First-principles data

Within GGA-PBEsol, B1 niobium carbide (biaxially strained by -1.6% in the (001) plane) is found to have a basal-plane ρe-ph at 300 K of 14.65 μΩ·cm, a phonon-limited resistivity along the c axis at 300 K of 19.40 μΩ·cm, a total EPC strength λ of 0.769 and a mean free path of electrons at 300 K of 4.553 nm. Measurements on unstrained NbC (NaCl type, Fm-3m) find a resistivity of 34 μΩ cm and an electron–phonon coupling constant of 0.7 (by McMillan's formula, derived from measured Tc and Debye temperature). Measurements on unstrained NbC (cubic (A1), Fm-3m) find a resistivity of 35 μΩ cm.